Computed values

- bare C54-TiSi2(001) versus amorphous SiO2 with 4.1 OH per nm², initial uptake of tetraisopropoxohafnium with no inhibitor, precursor at 10 Pa: transition-state theory on optB88-vdW//r²SCAN+rVV10 (no better than guessing on published processes) (remark: r2SCAN+rVV10 missed its lab check on sticking probabilities; first steps on ideal surfaces, not a film's selectivity; one patch of a glass that a learned potential made; the slab has a lower form; this approach missed its lab check on selectivity; uptake on TiSi2(001) may be too high) log10 of the uptake rate on TiSi2(001) over that on SiO2 (150 °C) 0.0, log10 of the uptake rate on TiSi2(001) over that on SiO2 (250 °C) 0.0, log10 of the uptake rate on TiSi2(001) over that on SiO2 (350 °C) 0.0